Calculations on ordered Mg0.25Hg0.75S [R3m] with PET-OMAD-S (machine-learned potential) yield a bulk modulus of 58 GPa.